First-principles data

Task: estimate the HSE06 result for Fe(Si) in silicon (charge -1, spin 5/2, about Td symmetry, nucleus: Si with 4 Si at 2.34 to 2.36 Å, 3.86 Å from the atom with the most spin, mean of 12 alike).
Answer: Voronoi spin population of the atom 0.027 electrons, PAW-sphere s spin population of the atom 0.002 electrons, p-orbital spin population in the atom's PAW sphere 0.007 electrons and d-orbital spin population in the atom's PAW sphere 0.002 electrons